Computed values

* SrCaMg2Ag4 [No. 25]: PET-OMat-S (machine-learned potential) θ_D^el 178.2 K
* Ru6Cu2IrCo6 [Cm]: DFT (PBEsol) (remark: not the ground state) mass density 11.74 g cm⁻³, mean distance to the closest neighbouring atom 2.519 Å, unit cell dimension a 4.483 Å, cell parameter along the b axis 7.765 Å, lattice constant c 10.50 Å, conventional unit cell angle β 98.16 °
* SrCu2O3 [No. 65], carbon on the oxygen site (6-fold site), doped with 16.7% carbon: OFR2 density of states N(E) averaged over approximately E_F ± 0.4 eV 0.487 states/eV per atom
* C15 ScCo2, neutral cobalt-site vacancy, scandium-rich, 24 atoms/cell: BEEF-vdW formation energy 1.4 eV
* LaScPd6 [No. 123], neutral scandium on the lanthanum site, 32-atom cell, μ_i = μ_i(pure element): r2SCAN meta-GGA formation energy -0.1 eV
* LaAlO3 [C2/c], (010) surface, 9.8 Å film: r2SCAN meta-GGA ionization potential 5.5 eV
* ScCuIn [No. 194]: BEEF-vdW density of states N(E) averaged over approximately E_F ± 0.4 eV 0.731 states/eV per atom
* K2MgZrS4 [No. 10]: DFT (PBEsol) (remark: doubtful) static relative permittivity 22
* YPdBC [P4/nmm], (100) surface, 7.4 Å film: DFT (PBEsol) E_surf 1.9 J m-2
* Mg2ZrTiN4 [P2/m], neutral N vacancy (next to 3 Mg, 1 Ti and 2 Zr), 48-atom cell: HSE06 hybrid DFT calculated widest DOS gap near the Fermi level E_F 1.052 eV, calculated ε(lowest unoccupied) − ε(highest occupied) 0.000 eV
* CaLa2Pt2 [P4/mbm]: HISS+SOC calculated E_gap 0.0 eV
* LaRhAl5 [No. 123], neutral lanthanum-site vacancy, calculated in a cell of 28 atoms: PBEsol+DMFT long-time d-shell moment in the paramagnet (maximum over sites) 0.032 μB, largest unscreened (instantaneous) d-shell local moment 1.115 μB
* Ge2Bi2STe4 [No. 160], neutral tellurium-site vacancy (next to 3 Ge), 36-atom cell, μ_i = μ_i(pure element): mBEEF (remark: doubtful: it includes the strain energy of another functional's geometry) formation energy 2.3 eV
* VPtPd6 [P4/mmm]: DFT (PBEsol) unit cell dimension a 5.479 Å, lattice constant c 3.820 Å, mass density 12.81 g cm⁻³, mean distance to the closest neighbouring atom 2.692 Å, average distance between Pt and its 12 nearest neighbours 2.752 Å
* AuSb(110) slab [No. 225], t_film = 6.0 Å: r2SCAN meta-GGA E_surf 0.6 J m-2
* NaICl2(10-10) slab [No. 194], t_film = 15.2 Å: HSEsol calculated min. direct gap 2.479 eV
* SrPt2CuGa [No. 119]: BEEF-vdW density of states N(E) averaged over approximately E_F ± 0.4 eV 0.412 states/eV per atom
* L12 Pt3Ag [Pm-3m], Mo substituting for Pt, 1 in 24: DFT (PBEsol) (remark: doubtful) energy of substitution -0.4 eV
* TiFeCuAl [No. 216]: DFT (PBEsol) lowest zone-centre optic mode frequency (negative when imaginary) 171.1 cm^-1
* SrCoRuGe2(100) slab [No. 119], t_film = 6.2 Å: HSE06 hybrid DFT (remark: doubtful: it includes the strain energy of another functional's geometry) E_surf 1.6 J m-2
* MoNi5 [No. 216], titanium on the molybdenum site, site fraction 1/4: DFT-LDA (remark: doubtful: it includes the strain energy of another functional's geometry) energy of substitution -1.7 eV
* ScSe5 [No. 63]: r²SCAN+D3(BJ) E_form -0.7 eV atom⁻¹
* Ti4Ag3AuZn8 [No. 139]: DFT (PBEsol) atomic volume 15 Å³ per atom
* Sc2CoSi2 [No. 127]: PBEsol+DMFT calculated E_gap 0.0 eV
* Zr4TiIn5(110) slab [No. 123], t_film = 4.4 Å: PET-OMAD-S (machine-learned potential) E_surf 1.3 J m-2
* Ru [No. 166]: SG4 density of states N(E) averaged over approximately E_F ± 0.2 eV 0.860 states/eV per atom, average v_F 5.394 10⁵ m/s
* Ta3NbRu4 [I4/mmm]: optB88-vdW density of states N(E) averaged over approximately E_F ± 0.4 eV 1.048 states/eV per atom
* Rb2WBr6 [No. 225]: MS-PBEl density of states N(E) averaged over approximately E_F ± 0.2 eV 1.255 states/eV per atom
* Sr2Cu4SnGe3 [No. 115], neutral strontium-site vacancy, 30-atom cell, μ_i = μ_i(pure element): r²SCAN+D3(BJ)-ATM formation energy 4.0 eV
* Sn2Ge3SeTe4 [R3m]: DFT (PBEsol) atomic volume 27 Å³ per atom
* Pb3Zr2TiO9 [No. 156], neutral lithium interstitial, calculated in a cell of 30 atoms: r2SCAN meta-GGA net spin magnetisation per cell 1 μB, maximum atom-resolved spin moment 0.410 μB
* In2NP [No. 25], neutral indium self-interstitial, 24-atom cell, μ_i = μ_i(pure element): r2SCAN meta-GGA formation energy 3.6 eV